Cd2AsI (space group R3m, no. 160)
functional: DFT-PBEsol
volume: 32.7 Å³ per atom

ThPt2Si2 (space group P4/nmm, no. 129)
functional: DFT-PBEsol
volume: 17.6 Å³ per atom